Computed values

Crystal & Space group & Theory & Remark & Result \\
\hline
Lu2NiAs2 & P63/mmc, #194 & r²SCAN & - & volume per atom 19.4 Å3/atom \\
YNi12B6 & R-3m, #166 & PBE & - & D_calc 7.40 g cm⁻³; energy relative to competing phases -27 meV/atom; cohesive energy (E_coh) 5.59 eV atom⁻¹; DOS at the Fermi level 0.50 per eV per atom \\
KAu3Te2 & C2/m, #12 & r²SCAN & - & volume per atom 27.2 Å3/atom \\
LaCrThN4 & I4mm & r²SCAN & the magnetic order is undecided & maximum atomic magnetic moment μ_max 1.17 μB; magnetization 0.00 T; absolute spin polarisation at the Fermi level 0.0 %; energetic preference for ferromagnetism over the lowest-lying alternative ordering -2 meV per magnetic atom \\